DFT results

[DFT-r2SCAN] orthorhombic CdPt3O6 [#65]: ε_∞ = 11.29, wavenumber of the lowest optical phonon at the Γ point = 104 cm-1, highest zone-centre phonon wavenumber with the longitudinal-optical (LO) correction = 695 cm-1, average polar-mode frequency ⟨ω⟩ = 146 cm-1
[DFT-r2SCAN] trigonal CsAu3Te2 [#164]: ε_∞ = 5.87, frequency of the lowest-lying optical mode = 19 cm-1, highest zone-centre phonon wavenumber with the longitudinal-optical (LO) correction = 198 cm-1, cesium vibration frequency with the remaining atoms frozen = 40 cm-1
[DFT-r2SCAN] TlNbOI4 [C2]: ε_∞ = 7.41
[DFT-r2SCAN] Ho2TiO5 [Pnma]: ε_∞ = 4.16, wavenumber of the lowest optical phonon at the Γ point = 74 cm-1, highest zone-centre phonon wavenumber with the longitudinal-optical (LO) correction = 888 cm-1, average polar-mode frequency ⟨ω⟩ = 271 cm-1
[DFT-r2SCAN] cubic RuSeS [#198]: ε_∞ = 15.52, wavenumber of the lowest optical phonon at the Γ point = 154 cm-1, highest zone-centre phonon wavenumber with the longitudinal-optical (LO) correction = 382 cm-1, reciprocal effective permittivity for polarons (1/ε∞ − 1/ε0) = 0.0127
[DFT-r2SCAN] trigonal ThNF [#164]: ε_∞ = 4.74
[DFT-r2SCAN] ThOBr2 [P63/mmc]: ε_∞ = 3.94, wavenumber of the lowest optical phonon at the Γ point = 9 cm-1, highest zone-centre phonon wavenumber with the longitudinal-optical (LO) correction = 511 cm-1, average polar-mode frequency ⟨ω⟩ = 114 cm-1
[DFT-r2SCAN] monoclinic RbNa2B3O6 [#15]: ε_∞ = 2.32, frequency of the lowest-lying optical mode = 41 cm-1, highest zone-centre phonon wavenumber with the longitudinal-optical (LO) correction = 1560 cm-1, reciprocal effective permittivity for polarons (1/ε∞ − 1/ε0) = 0.311
[DFT-r2SCAN] tetragonal Li3BN2 [#139]: ε_∞ = 3.74
[DFT-r2SCAN] triclinic YBr4O(ClO2) [#2]: ε_∞ = 4.38
[DFT-r2SCAN] hexagonal Cs3BaF5 [#187]: ε_∞ = 2.33, frequency of the lowest-lying optical mode = 36 cm-1, highest vibrational frequency = 365 cm-1
[DFT-r2SCAN] rhombohedral NaBiF6 [#148]: ε_∞ = 2.08, wavenumber of the lowest optical phonon at the Γ point = 86 cm-1, highest zone-centre phonon wavenumber with the longitudinal-optical (LO) correction = 598 cm-1
[DFT-r2SCAN] monoclinic PbDy2Si2S8 [#15]: ε_∞ = 6.05, wavenumber of the lowest optical phonon at the Γ point = 29 cm-1, highest zone-centre phonon wavenumber with the longitudinal-optical (LO) correction = 566 cm-1
[DFT-r2SCAN] rhombohedral NaBO2 [#167]: ε_∞ = 2.37, frequency of the lowest-lying optical mode = 61 cm-1, highest zone-centre phonon wavenumber with the longitudinal-optical (LO) correction = 1582 cm-1, reciprocal effective permittivity for polarons (1/ε∞ − 1/ε0) = 0.274
[DFT-r2SCAN] RbB2F7 [P21]: ε_∞ = 1.80
[DFT-r2SCAN] Cs2LiBiCl6 [Fm-3m]: ε_∞ = 3.20
[DFT-r2SCAN] rhombohedral LiSbS2 [#148]: ε_∞ = 7.23, wavenumber of the lowest optical phonon at the Γ point = 46 cm-1, highest zone-centre phonon wavenumber with the longitudinal-optical (LO) correction = 369 cm-1, average polar-mode frequency ⟨ω⟩ = 126 cm-1
[DFT-r2SCAN] monoclinic Na2BeB2O5 [#5]: ε_∞ = 2.29, frequency of the lowest-lying optical mode = 64 cm-1, highest zone-centre phonon wavenumber with the longitudinal-optical (LO) correction = 1515 cm-1, reciprocal effective permittivity for polarons (1/ε∞ − 1/ε0) = 0.273
[DFT-r2SCAN] beta-Li2ZrCl6 [C2/m]: ε_∞ = 3.15
[DFT-r2SCAN] CsPb3LaTe5 [R3m]: ε_∞ = 9.58
[DFT-r2SCAN] beta-Ga2O3 [#12]: ε_∞ = 3.76; vs lab value: electronic permittivity 3.53 (β)
[DFT-r2SCAN] Ruddlesden-Popper Ba2ZrO4 [#139]: ε_∞ = 4.15, wavenumber of the lowest optical phonon at the Γ point = 82 cm-1, highest zone-centre phonon wavenumber with the longitudinal-optical (LO) correction = 643 cm-1, average polar-mode frequency ⟨ω⟩ = 123 cm-1
[DFT-HSE06] nadorite (PbSbO2Cl): ε_∞ = 4.94, wavenumber of the lowest optical phonon at the Γ point = 50 cm-1, highest zone-centre phonon wavenumber with the longitudinal-optical (LO) correction = 619 cm-1
[DFT-r2SCAN] rhombohedral WS2: ε_∞ = 10.71; vs lab value: electronic permittivity 6.8 (3R, along c, 77 K, derived from reflectance at 0.83 um, liquid-nitrogen temperature)